Simulation summary

formula & symmetry & case & method & remark & energy of formation [eV] \\
\hline
PdLa$_{3}$ & #63 & neutral antisite lanthanum on the palladium sublattice, 24-site supercell, μ_Pd at the Pd-rich limit & r²SCAN+SOC & - & 2.65 \\
MgSr$_{2}$S$_{3}$ & #164 & neutral interstitial lithium atom, 24 atoms per supercell, pure elements as reference & HSE06 & doubtful: it includes the strain energy of another functional's geometry & 1.79 \\
SnIrRuTi & #119 & neutral antisite ruthenium on the titanium sublattice, 32 atoms per supercell, pure elements as reference & PET-OMat-S (machine-learned potential) & - & 2.70 \\
Ga$_{3}$In$_{2}$PSb$_{4}$ & #8 & neutral indium vacancy (site 1 of 2), 30 atoms per supercell, pure elements as reference & PBEsol & doubtful & 1.24 \\
ZrHf$_{4}$S$_{8}$Te$_{2}$ & - & neutral antisite zirconium on the hafnium sublattice (5-fold site) in a sheet, 30 atoms per supercell, pure elements as reference & MS0 & doubtful: it includes the strain energy of another functional's geometry & -0.13 \\
Fe$_{10}$ZrSi$_{2}$ & #12 & neutral silicon vacancy, 26 atoms per supercell, pure elements as reference & HSE06 & doubtful: it includes the strain energy of another functional's geometry & 3.07 \\
IrMoV$_{14}$ & #123 & neutral vanadium vacancy (site 1 of 5), 32 atoms per supercell, pure elements as reference & SevenNet-l3i5 (machine-learned potential) & - & 3.00 \\
In$_{9}$Ag$_{2}$Sr$_{3}$ & #12 & neutral interstitial hydrogen atom, 28 atoms per supercell, pure elements as reference & r²SCAN+D3(BJ) & - & 0.35 \\
AgLa$_{2}$Sr & #99 & neutral antisite lanthanum on the strontium sublattice, 32 atoms per supercell, pure elements as reference & HSE06 & doubtful: it includes the strain energy of another functional's geometry & -0.09 \\
Ni$_{3}$CoFe$_{2}$ & #65 & neutral antisite cobalt on the nickel sublattice (next to 2 Co, 6 Fe and 4 Ni), 36 atoms per supercell, pure elements as reference & PET-OMat-S (machine-learned potential) & - & 0.15 \\
Cu$_{2}$YSb$_{2}$S$_{2}$O$_{4}$ & #139 & neutral antimony vacancy, 44 atoms per supercell, pure elements as reference & r²SCAN+D3(BJ) & - & 2.86 \\
Al$_{4}$In$_{4}$P$_{5}$Sb$_{3}$ & #6 & neutral antisite phosphorus on the antimony sublattice (next to 1 Al and 3 In), 64 atoms per supercell, pure elements as reference & PET-OMat-S+D3(BJ) (machine-learned potential) & - & -0.68 \\
Ga$_{5}$In$_{2}$As$_{5}$Sb$_{2}$ & #8 & neutral native gallium interstitial, 42 atoms per supercell, pure elements as reference & r²SCAN+rVV10 & doubtful: it includes the strain energy of another functional's geometry & 2.20 \\
InRu$_{3}$Zr$_{2}$ & #123 & neutral zirconium vacancy, 24 atoms per supercell, pure elements as reference & HSE06 & doubtful: it includes the strain energy of another functional's geometry & 6.49 \\
CuBa$_{2}$TeO$_{6}$ & #139 & neutral oxygen vacancy (5-fold site), 30 atoms per supercell, pure elements as reference & PBEsol & - & 1.89 \\
HgAcO$_{6}$I & #149 & neutral native iodine interstitial, 27 atoms per supercell, pure elements as reference & BLYP & doubtful: it includes the strain energy of another functional's geometry & 4.21 \\
K2LaRuO6 & Fm-3m & neutral O vacancy, 30-atom cell, from the pure elements & r²SCAN & - & 0.90 \\
Sc2GeSe & R-3m & neutral Ge vacancy, 28-atom cell, from the pure elements & HSE06 & doubtful: it includes the strain energy of another functional's geometry & 2.13 \\
Sc4CoZnGa2 & R-3m & neutral Ga-on-Sc antisite (14-fold site), 32-atom cell, from the pure elements & PBEsol & - & 0.85 \\
ZnCd$_{3}$SSe$_{3}$ & #38 & neutral cadmium vacancy (next to 1 S and 3 Se), 32 atoms per supercell, pure elements as reference & r²SCAN & - & 3.95 \\
RuSc$_{6}$P$_{2}$ & #157 & neutral scandium vacancy (12-fold site), 27 atoms per supercell, pure elements as reference & PBEsol & - & 1.69 \\
SnGe4O9 & C2 & neutral Ge interstitial, 28-atom cell, from the pure elements & SCAN+rVV10 & doubtful: it includes the strain energy of another functional's geometry & 1.44 \\
Zn4SSeTe2 & No. 82 & neutral Te monovacancy (site 1 of 2), relative to the pure elements, supercell of 32 atoms & PET-MAD-S 1.6 (machine-learned potential) & - & 3.36 \\
La$_{6}$SiP$_{2}$Se$_{3}$ & #12 & neutral phosphorus vacancy, 36 atoms per supercell, pure elements as reference & r²SCAN & - & 4.44 \\